antipolar orthorhombic (Pbca) HfO2 with Be on 3.12% of the cation sites and compensating vacancies on 1.56% of the O sites, clamped to the polar phase's (111) plane at +2% biaxial strain, in its own lowest orientation, one quasi-random Hf31BeO63 cell; GGA-PBEsol (remark: not checked against measurements); calculated band gap (counting any defect levels): 3.84 eV
ZB BeO containing 50% zinc (cation basis), unstressed, disorder represented by a single Be₂₄Zn₂₄O₄₈ quasirandom cell; r2SCAN+rVV10 (remark: the same calculation in HSE06 missed its lab check); calculated band gap (counting any defect levels): 2.97 eV
a 6-layer stack of WS2 in AbA BcB CaC AbA CaC AbA stacking, sites lettered from the bottom, anions in capitals; rev-vdW-DF2 (remark: not checked against measurements); calculated band gap: 1.02 eV
monolayer GaS on a polar monolayer of α-In2Se3-type Ga2Te3, 2×2 on √3×√3 cells, rotated by 30°, the polar layer strained to fit, the polar layer's dipole away from GaS, which lies on its sixfold side; r2SCAN+rVV10 (remark: not checked against measurements); calculated band gap: 0.45 eV
wurtzite-structure GaN containing 8.33 at.% zinc and 8.33 at.% zirconium relative to total cations, biaxially strained (-2%) (0001) film, single Ga₄₀Zn₄Zr₄N₄₈ SQS, coherent polarization reversal through the layered hexagonal phase; HSE06 on r2SCAN+rVV10 geometries; calculated band gap (at the transition state): 2.84 eV
wurtzite-structure GaN containing 16.7 at.% calcium and 16.7 at.% silicon relative to total cations, (0001) film, ε_xx = ε_yy = -2%, single SQS cell (Ga₃₂Ca₈Si₈N₄₈), lowest unconstrained switching pathway found, 48 f.u. switched; HSE06 on r2SCAN+rVV10 geometries; calculated band gap (at the transition state): 2.67 eV
polar orthorhombic (Pca21) Hf₀.₂₅Zr₀.₇₅O₂ with Si on 3.12% of the cation sites, unstressed, disorder represented by a single Zr₂₄Hf₇SiO₆₄ quasirandom cell; HSE06 on r2SCAN+rVV10 geometries (remark: not checked against measurements); calculated band gap (counting any defect levels): 5.56 eV
Al-doped antipolar orthorhombic Pbca HfO₂ with 12.5% Al on the cation sites and 3.12% charge-compensating O vacancies on the O sites, epitaxially strained to the (001) plane of the polar phase at +2% biaxial strain, in its own lowest-energy orientation, single Hf₂₈Al₄O₆₂ SQS; HSE06 on r2SCAN+rVV10 geometries (remark: not checked against measurements); calculated band gap (counting any defect levels): 5.44 eV
wurtzite-structure ZnO containing 16.7 at.% lithium and 16.7 at.% scandium relative to total cations, zero stress, single Zn₃₂Li₈Sc₈O₄₈ SQS, homogeneous polarization switching via the nonpolar h-BN-like phase; HSE06 on r2SCAN+rVV10 geometries; calculated band gap (at the transition state): 2.77 eV
wurtzite Al0.67Sc0.33N with Hf on 2.08% of the cation sites and C on 2.08% of the anion sites, stress-free, one quasi-random Al31Sc16HfCN47 cell, uniform polarization reversal through the layered hexagonal structure; HSE06 on r2SCAN+rVV10 geometries; calculated band gap (at the transition state): 2.44 eV
rock salt AlN with Ti on 8.33% of the cation sites and C on 8.33% of the anion sites, stress-free, one quasi-random Al44Ti4C4N44 cell; HSE06 on r2SCAN+rVV10 geometries (remark: this method missed its lab check); calculated band gap (counting any defect levels): 2.37 eV
a (001) superlattice of perovskite CaTiO3 and CaHfO3, 1 and 1 cation planes in turn, stress-free, space group P21; DD-PBE0 on r2SCAN+rVV10 geometries (remark: not checked against measurements); calculated band gap: 4.42 eV
perovskite SrTiO3 with 2 Er for Ti and 1 O vacancy in 8 formula units, lowest arrangement found, stress-free, space group P1; HSE06 on r2SCAN+rVV10 geometries (remark: not checked against measurements; 4f levels left out); calculated band gap: 4.50 eV
wurtzite-structure AlN containing 8.33 at.% zinc and 8.33 at.% zirconium relative to total cations, (0001) film, ε_xx = ε_yy = +1%, single SQS cell (Al₄₀Zn₄Zr₄N₄₈), lowest unconstrained switching pathway found, 48 f.u. switched; HSE06 on r2SCAN+rVV10 geometries; calculated band gap (at the transition state): 2.93 eV
bilayer of PtSSe (S-Pt-Se from the bottom) on PtSSe (Se-Pt-S from the bottom) in AcB CbA stacking, site order: bottom to top, uppercase = anion; HSE06 on r2SCAN+rVV10 geometries (remark: not checked against measurements); calculated band gap: 1.57 eV
monoclinic (P21/c) HfO2 with La on 6.25% of the cation sites and compensating vacancies on 1.56% of the O sites, clamped to the polar phase's (001) plane at 0% biaxial strain, in its own lowest orientation, one quasi-random Hf30La2O63 cell; HSE06 on r2SCAN+rVV10 geometries (remark: not checked against measurements); calculated band gap (counting any defect levels): 5.18 eV